Computed values

NbO₄Y [P2/c], (001) face, t_film = 10.5 Å by WC (remark: doubtful: it includes the strain energy of another functional's geometry) → surface energy per unit area 1.00 J/m²
Y2Ni2Ge [Immm], (100) surface, 6.1 Å film by PBEsol → surface energy per unit area 1.53 J/m²
dhcp Pd [P63/mmc], (10-10) surface, 4.7 Å film by EAM (force field) → surface energy per unit area 1.24 J/m²; vs experimental value: Pd (fcc, Fm-3m): mean surface energy = 2.1 J/m²
N₂TaV [P6̄m2], (112̄0) face, t_film = 7.2 Å by PBE → surface energy per unit area 2.90 J/m²
RuB2-type B₂Os, (100) face, t_film = 5.7 Å by PBE (remark: doubtful: it includes the strain energy of another functional's geometry) → surface energy per unit area 2.58 J/m²
MoNTi [I4̄m2], (100) face, t_film = 4.2 Å by r²SCAN (remark: doubtful: it includes the strain energy of another functional's geometry) → surface energy per unit area 1.89 J/m²
L12 MnNi3 [Pm-3m], (111) surface, 8.1 Å film by PBEsol → surface energy per unit area 2.44 J/m²
CoNiSi4 [P4/mmm], (101) surface, 9.2 Å film by PBE (remark: doubtful: it includes the strain energy of another functional's geometry) → surface energy per unit area 1.34 J/m²
Mg₃Sn [Pm3̄m], (111) face, t_film = 12.8 Å by revPBE+D3(BJ) (remark: doubtful: it includes the strain energy of another functional's geometry) → surface energy per unit area 0.92 J/m²
CuLaO₄Sr [I4mm], (100) face, t_film = 7.6 Å by r²SCAN (remark: doubtful: it includes the strain energy of another functional's geometry) → surface energy per unit area 1.09 J/m²
Sc3AlN4 [C2/m], (010) surface, 7.8 Å film by PBEsol (remark: doubtful: it includes the strain energy of another functional's geometry) → surface energy per unit area 2.82 J/m²
hcp Hf, (101̄0) face, t_film = 13.9 Å by PBE → surface energy per unit area 1.87 J/m²
Mg2SSe [R3m], (11-20) surface, 10.1 Å film by r²SCAN (remark: doubtful: it includes the strain energy of another functional's geometry) → surface energy per unit area 0.59 J/m²
C₂Si [P3̄m1], (101̄1) face, t_film = 11.9 Å by non-SCC DFTB (tight binding) → surface energy per unit area 2.10 J/m²
Al₃AsP₂ [Imm2], (010) face, t_film = 11.8 Å by PBE+D3 (remark: doubtful: it includes the strain energy of another functional's geometry) → surface energy per unit area 1.13 J/m²
oP10-B₄Cr, (010) face, t_film = 8.2 Å by LDA (remark: doubtful: it includes the strain energy of another functional's geometry) → surface energy per unit area 4.70 J/m²
ordered Ga₀.₅Al₀.₅Sb [R3m], (112̄0) face, t_film = 4.3 Å by SevenNet-0 (machine-learned potential) → surface energy per unit area 0.33 J/m²
ordered Cd₀.₂Zn₀.₈Se [I4̄m2], (100) face, t_film = 4.0 Å by PBEsol → surface energy per unit area 0.33 J/m²
GeSiZr [F222], (110) face, t_film = 8.9 Å by r²SCAN (remark: doubtful: it includes the strain energy of another functional's geometry) → surface energy per unit area 1.91 J/m²
Co₂Fe₃Ni [Cmmm], (010) face, t_film = 5.8 Å by PBE → surface energy per unit area 2.32 J/m²
rutile-type O₂Si, (110) face, t_film = 11.8 Å by PET-MAD-S 1.6 (machine-learned potential) → surface energy per unit area 1.33 J/m²; vs experimental value: O2Si (amorphous): mean surface energy = 0.259 J/m² (296 K, surface in air, HF solution calorimetry)
ordered Al₀.₅Ga₀.₅As [P4/mmm], (110) face, t_film = 10.7 Å by PBE → surface energy per unit area 0.32 J/m²
Ga2AlNAs2 [I-4m2], (100) surface, 5.6 Å film by LDA (remark: doubtful: it includes the strain energy of another functional's geometry) → surface energy per unit area 0.99 J/m²
PdNiGeSi [Pmn21], (010) surface, 17.2 Å film by PBE → surface energy per unit area 1.27 J/m²
FeNiPt₂ [Pmmm], (110) face, t_film = 4.3 Å by MACE-MPA-0 (machine-learned potential) (remark: doubtful) → surface energy per unit area 1.65 J/m²
ordered In₀.₅Al₀.₅P₀.₅As₀.₅ [Cc], (010) face, t_film = 12.2 Å by SevenNet-l3i5+D3(BJ) (machine-learned potential) → surface energy per unit area 0.87 J/m²
CoIrNiSi₆ [I4mm], (100) face, t_film = 5.8 Å by PBE → surface energy per unit area 1.42 J/m²
SrCo2Ge2 [I4/mmm], (101) surface, 7.5 Å film by PET-MAD-S 1.6 (machine-learned potential) → surface energy per unit area 1.30 J/m²
ordered PbTe₀.₅S₀.₅ [P4/mmm], (110) face, t_film = 12.6 Å by vdW-DF-cx (remark: doubtful: it includes the strain energy of another functional's geometry) → surface energy per unit area 0.25 J/m²
Na4ZrCO6 [C2], (100) surface, 14.0 Å film by PBE → surface energy per unit area 0.46 J/m²
AuInSn₂ [P4/mmm], (110) face, t_film = 7.3 Å by PBE (remark: doubtful: it includes the strain energy of another functional's geometry) → surface energy per unit area 0.28 J/m²
FeSb₂ [Pnnm], (010) face, t_film = 12.9 Å by PBEsol (remark: doubtful) → surface energy per unit area 1.27 J/m²